Simulation summary

initially bare Ge(100), with buckled dimers (p(2×2)), after adsorbing 7.8 F per nm², removal of one surface atom as GeF2(g), 1.28 nm² cell | r2SCAN+rVV10 (remark: not checked against measurements; a rebuilt layer, which a real surface needn't reach; an upper bound) | removal energy (at the easiest site found, with any ligands taken from the surface): 2.20 eV
rutile SnO2 (P42/mnm), vacancy of Sn, charge -2, spin 1, about Ci symmetry, nucleus: O with 2 Sn at 2.07 to 2.10 Å, with the most spin, mean of 2 alike | hybrid DFT (HSE06) (remark: this charge is never the stable one) | principal ¹⁷O hyperfine value (smallest in size): 40.6 MHz | principal ¹⁷O hyperfine value (middle in size): 42.5 MHz | principal ¹⁷O hyperfine value (largest in size): -159 MHz | core-polarization part of the isotropic ¹⁷O hyperfine coupling: 57.4 MHz
H2 adsorbate on Mo5Si3(110), Si-terminated | RPBE//rev-vdW-DF2 (remark: the same calculation in rev-vdW-DF2 missed its lab check) | adsorption energy (negative if bound): 0.01 eV
Ta2N (P-31m), vacancy-mediated aluminum diffusion, on Ta's site, paired with a vacancy of Ta | DFT (r2SCAN) (remark: not checked against measurements) | solute-vacancy binding energy (positive if they attract): 0.10 eV
CHCHCH adsorbed on Si-terminated TaSi2(10-12) | rev-vdW-DF2 (remark: this method missed its lab check) | formation energy (against CH4(g) and H2(g)): 2.34 eV
a single Ru adatom on Ti(0001) under 3% of biaxial compression | DFT-PBEsol (remark: not checked against measurements; probably depends on the cell's size; the clean slab's structure differs between functionals) | hopping diffusion barrier in the easiest direction: 0.357 eV
unsupported (001) thin film of β-phase (C2/m) Ga2O3 with a thickness of 6 cation layers, indexed on a 12.2 × 3.0 × 5.8 Å cell, at +2% biaxial strain, bare | r2SCAN+rVV10 (remark: not checked against measurements) | surface energy (mean of both faces, relative to the equally strained crystal): 1.77 J/m2 | energy relative to the bulk β (C2/m) phase without strain: 381.1 meV per cation | energy of the equally strained crystal that it was cut from relative to the bulk β (C2/m) phase without strain: 25.0 meV per cation | magnitude of the difference between its faces' vacuum levels: 0.01 eV
gaseous SiCl3(NiPr2)⁻, doublet, anion of: trichloro(diisopropylamino)silane | ωB97X-D3(BJ) | Hirshfeld charge on the Si atom: 0.23 e | least positive Hirshfeld charge on one Cl atom: -0.33 e | most positive Hirshfeld charge on one Cl atom: -0.23 e | Hirshfeld charge on the diisopropylamido ligand: -0.35 e | Hirshfeld spin population on the Si atom: 0.52 | lowest Hirshfeld spin population on one Cl atom: 0.04
amorphous Si3N4 with 4.3 NH2 and 4.3 NH per nm², reaction APTES → SiC9H23NO3* (in which the surface's N-Si bond parts; APTES = (3-aminopropyl)triethoxysilane), 1.16 nm² cell, gas at 10 Pa | transition-state theory on r2SCAN+rVV10 (remark: this method missed its lab check on sticking probabilities; crowded by its periodic images; its edge-sharing tetrahedra may be unusually reactive; one patch of a glass that a learned potential made; other bonds change too; the product can fall back, so it assumes a further step that takes 1 s; the slab has a lower form; with estimated vibrations) | log10 of the net rate per site in s⁻¹, ignoring competing reactions (150 °C): -5.0 | log10 of the net rate per site in s⁻¹, ignoring competing reactions (250 °C): -4.4 | log10 of the net rate per site in s⁻¹, ignoring competing reactions (350 °C): -4.1 | log10 of the net rate per site in s⁻¹, ignoring competing reactions (450 °C): -4.7
gaseous In(O2CH), name: (formato)indium | ωB97X-D3(BJ) | Hirshfeld charge on the In atom: 0.43 e | Hirshfeld charge on the formato ligand: -0.43 e
tolbachite (CuCl2) | RPBE//rev-vdW-DF2 (remark: not checked against measurements; open d shells are described poorly without a U) | harmonic enthalpy of formation at 298 K (from solid Cu and Cl2 gas at 1 bar): -0.450 eV/atom
S diffusion into the Ni/Si-terminated NiSi(111) surface, axes b < a < c, 1.3 S atoms/nm², from its most stable site on the surface to that up to 2.15 Å deep | r2SCAN+rVV10 on rescaled rev-vdW-DF2 geometries (remark: not checked against measurements; the saddle leads to a state with a displaced host atom) | overall barrier (without zero-point energy): 4.65 eV
amorphous oxide of In and Ga in the atomic ratio 1:2, O atom (bonded to 2 In and 2 Ga; 2.81 Å from the defect) at an O vacancy holding one H (charge -1; as H on metal; the missing O was bonded to 1 In and 3 Ga; nearest metals In at 2.0 Å, Ga at 2.1 Å, Ga at 2.2 Å, Ga at 2.4 Å and Ga at 3.2 Å) | DFT (r2SCAN) (remark: such values missed their lab check; a learned potential made the glass; metals trap two of the electrons, and in HSE06 such forms are almost never as stable as charge +1) | quadrupole coupling C_Q of ¹⁷O: -2.58 MHz | field-gradient asymmetry η: 0.62
one Sn atom filling a single Si vacancy in the uppermost plane of the Co/Si-terminated CoSi2 (110) facet | RPBE on rescaled rev-vdW-DF2 geometries (remark: the same calculation in rev-vdW-DF2 missed its lab check on pure metals) | substitution energy (Sn taken from solid α-Sn, Si returned to solid Si): 0.03 eV | segregation energy (from the like site 3.8 Å deep, negative if this site is favored): -1.68 eV
Ti2AlC (P63/mmc), Co_C center | optB86b-vdW on r2SCAN geometries (remark: not checked against measurements) | solution energy (against bulk Co and diamond): 5.09 eV
substitutional Mn on Si sites at the (112)[1-10] symmetric tilt grain boundary of C11b-MoSi2, most stable site, one solute atom per 0.82 nm² | DFT (r2SCAN) | shortest Mn-Si distance from the solute: 2.40 Å | shortest Mn-Mo distance from the solute: 2.58 Å | Bader charge of the Mn solute: 0.57 e | Hirshfeld magnetic moment of the Mn solute: 3.50 μB | Voronoi volume of the Mn solute: 15.6 Å³
Sn(NMe2)4 adsorbed on W(110), with half a layer of O in threefold hollows (2×1), coverage 0.88 per nm², reacted: split into SnC6H18N3 (on W) and C2H6N (on W), 1 Sn-N bond opened | r2SCAN+rVV10 (remark: not checked against measurements; other products may be lower) | reactive adsorption energy from the gas (negative if exothermic): -2.74 eV
reaction Mo((CH3)3CN)2(N(CH3)2)* → Mo((CH3)3CN)2* + N(CH3)2* on Mo/N-terminated β-Mo2N(001) | harmonic transition-state theory on optB88-vdW//rev-vdW-DF2 (remark: the same calculation in rev-vdW-DF2 missed its lab check on barriers; the program warned about an electronic state) | log10 of the forward rate constant in s⁻¹ (200 °C): 7.1 | log10 of the forward rate constant in s⁻¹ (300 °C): 8.3 | log10 of the forward rate constant in s⁻¹ (400 °C): 9.1 | log10 of the backward rate constant in s⁻¹ (300 °C, per site at unit coverages): 6.5
gaseous triethoxyborane (B(OEt)3), O atom (bonded to B and C; one of 3 alike), isolated molecule | RPBE ΔSCF on r2SCAN+rVV10 geometries | core-level O 1s binding energy (from the vacuum level, calibrated to one measured line): 537.82 eV | core-level O 1s binding-energy shift (relative to O bonded to 2 H in gaseous H2O): -2.08 eV
intermediate complex on the reactant side of the transition state for the gas-phase insertion RuOF4 + SiH2 → RuO(SiH2F)F3, singlet | PBE0-D3(BJ)//ωB97X-D3(BJ) (remark: not checked against measurements; spin-contaminated) | enthalpy at 298 K relative to the separated reactants: -296.6 kJ/mol
amorphous ZrO2, reaction Zr-O + H2 → Zr-H + H-O of one molecule with one Zr-O bond, at one 2.16 Å bond picked for a low product, with the attacked Zr bonded to 6 O, and the leaving O to 3 Zr at angles of 101° and 102° to the bond | rev-vdW-DF2 on r2SCAN+rVV10 geometries (remark: barely checked against measurements; a learned potential made the glass; other bonds change too; probably about 0.2 eV too low, to judge by coupled cluster on molecules; the search is unsure in glasses with a metal; the attacked bond doesn't fully break) | activation barrier (from the molecule's lowest state beside the bond): 0.15 eV
an O vacancy near the interface of amorphous SiO2 on amorphous InGaZnO4 (model 2), 6.6 Å into the amorphous InGaZnO4 from interface 1, at a site bonded to 3 Ga + 1 In | DFT (r2SCAN) (remark: one site in one model; shallow levels aren't counted; a nearby site is lower; a lower state of another sort isn't counted; a lower structure may be missing) | stable charge with the Fermi level at the VBM of amorphous InGaZnO4: 2 e | stable charge with the Fermi level at the CBM of amorphous InGaZnO4: 0.00 e
SiHCl3 + OH → SiCl3 + H2O (abstraction, gas phase) | r2SCAN-D4 on a saddle from the learned potential OrbMol-v2 (remark: not checked against measurements; DFT didn't confirm this saddle) | transition-state electronic energy relative to the separated reactants (doublet path): -15.3 kJ/mol
loss of one H atom from adsorbed CH3O to the Al/Co-terminated CoAl(110) surface, leaving HCHO* and H* | optB88-vdW//rev-vdW-DF2 (remark: not checked against measurements) | reaction energy (each species adsorbed separately): 0.03 eV